DFT results

With r²SCAN+U, we obtain for barium manganese titanium oxide (Ba<sub>4</sub>Mn<sub>3</sub>TiO<sub>12</sub>) (R-3m) an energy above hull (E<sub>hull</sub>) of 0.0 meV atom⁻¹ and a mass density of 6.15 g/cm³.

Calculations on sodium lanthanum neptunium oxide (NaLa<sub>2</sub>NpO<sub>6</sub>) (P2<sub>1</sub>/c) with r²SCAN+U yield an energy above hull (E<sub>hull</sub>) of 63 meV atom⁻¹ and a mass density of 6.70 g/cm³.